First-principles data

We ran HSE06 ΔSCF on r²SCAN+rVV10 geometries on a C atom (in CHO2; bonded to H and 2 O) of reacted HCOOH (split into CHO2 (on Hf) and H (on O)) on HfO₂ (amorphous, 6.7 surface OH per nm²) (adsorption density 0.84 nm⁻²) (remark: its lab check passed, but had no case like this; one small patch, and a learned potential made the glass; other products may be lower; less sure, as electrons probably drifted into a level that the hole pulls down) and found that its C 1s XPS binding energy referred to the vacuum level of the surface before adsorption and calibrated to a single measured peak is 293.23 eV.

When the reaction WOCl* → WCl* + O* on W(110) is calculated with RPBE//rev-vdW-DF2, the energy barrier for the surface reaction from the adsorbed initial state is 0.90 eV.

We ran a collision-limit estimate on ωB97M-V//PBE0-D3(BJ) on the gas-phase reaction Pd(tfac)2 → Pd(tfac) + tfac (tfac: trifluoroacetylacetonato) (remark: not checked against measurements; unsure, as CCSD(T) disagrees) and found that its upper bound on log10(k∞/s⁻¹) at 200 °C is -13.4, its upper bound on log10(k∞/s⁻¹) at 300 °C is -7.2 and its upper bound on log10(k∞/s⁻¹) at 400 °C is -2.8.

We ran r²SCAN on a Ga atom (neighbours O at 1.90, 1.91, 1.94, 1.97 and 1.99 Å; nearest metal Ga at 2.81 Å) in amorphous InGaZnO4 (cooled at 3 K/ps) (defect-free, quenched sample 8) (remark: not checked against measurements; a learned potential made the glass) and found that its initial-state gallium 1s core-electron binding energy minus its mean value in the film without defects is -0.11 eV.

When 3C-SiC (F-43m) with In on 3.12% of the C sites (1.5×10²¹ cm⁻³) (periodic array of neutral dopants, at the undoped r2SCAN lattice, no spin-orbit coupling) is calculated with HSE06 on r²SCAN geometries (remark: not checked against measurements), the valence-band shift ΔE_v relative to the undoped crystal, aligned at the host cores is -0.285 eV, the spectral weight retained by the valence band edge is 80 %, the projection of the VBM state onto In is 1.6 %, the exchange splitting of the valence band maximum (minority minus majority spin) is 0.027 eV, the E_C(doped) − E_C(undoped) with the host cores aligned is 0.040 eV and the spectral weight retained by the conduction band edge is 93 %.

We ran HSE06-D3(BJ)//r²SCAN+rVV10 on MoCl5 adsorbed on a full inhibitor layer of trimethoxy(phenyl)silane (bound by SiPh(OMe)3 + H* → SiC8H11O2* + CH4O; 2.1 per nm²), less one molecule per cell, on a-SiO₂ with an OH site density of 4.1 sites/nm² (lateral cell area: 1.45 nm²) (remark: not checked against measurements; one patch of a glass that a learned potential made; the reference layer relaxed to a lower form; the slab has a lower form) and found that its molecular E_ads, negative for exothermic adsorption is -1.34 eV.

When the wet-etch step in which aqueous OH⁻ cleaves the Ge-H bond of the Ge cluster model GeH(GeH₃)₂-H (associative pathway, 2 additional explicit waters, etchant concentration 1 mol/L) is calculated with ωB97M-V/SMD//B3LYP-D4 (remark: this method missed its lab check; no saddle was found, so a constrained structure stands in for it), the Gibbs free energy of TS2 (Ge–H bond cleavage) relative to the separated reactants at 25 °C is 111.4 kJ mol⁻¹.

When the Cl_O defect in a-In-Ga-Zn-O with a cation ratio of In:Ga:Zn = 4:1:1 (Fermi level at the CB minimum, reservoirs ½Cl₂ and ½O₂) is calculated with r²SCAN (remark: a learned potential made the glass; not checked against measurements; some sites trap no further electrons), the standard deviation of the formation energy over sites, charge state +1 is 0.44 eV.

When the etch step (*Si)2SiCl2 + Cl(g) → (*Si)SiCl3 + *Si• (Cl• breaking the Si-Si back bond; once the site has reacted with 1 HCl) on Si(111) with one H on each top Si atom (lateral cell area of 1.15 nm²) is calculated with HSE06-D3(BJ)//r²SCAN+rVV10 (remark: not checked against measurements; the path was followed in a higher electronic state; without the halogen atom's spin-orbit coupling), the reaction energy from the separated reactants to the product is -1.69 eV.

When a Si atom (bonded to 4 O at 1.60 to 1.68 Å; 2.3 Å from the defect's centre; 2.9 Å into the amorphous SiO2 from the interface) at an O vacancy (charge +2; 4.6 Å into the amorphous SiO2 from the interface) in a stack of orthorhombic Hf0.5Zr0.5O2(100) on amorphous SiO2 is calculated with r²SCAN ΔSCF on HSE06 geometries (remark: atoms' shifts narrowly missed their lab check; one small model of the interface; the alloy is an ordered stand-in; atoms move off their sites; the frozen core made Si's shifts 12% too large in test molecules), the Si 2p chemical shift from the average binding energy in the bulk-like region of the amorphous SiO₂ in the absence of the defect is 0.56 eV.

When Pd replacing Cu in Cu₂O (space group #224) (growth conditions chosen to minimise the dopant's formation energy, chemical potentials of -0.4 eV (Pd) and 0 eV (Cu) referenced to the elements) is calculated with r²SCAN with HSE06 band edges (remark: not checked against measurements), the defect formation energy at the valence band maximum (q = +1) is 0.19 eV, the defect formation energy at the valence band maximum (q = 0) is 0.91 eV, the defect formation energy at the valence band maximum (q = -1) is 2.34 eV and the midgap formation energy is 0.91 eV.

We ran RPBE on O₂(ads) on clean Ta(110) (coverage 0.81 per nm², reacted: split into 2 × O (on Ta), 1 O-O bond opened) (remark: the same calculation in r2SCAN+rVV10 missed its lab check) and found that its E_ads for reactive adsorption from the gas phase (negative if exothermic) is -9.37 eV.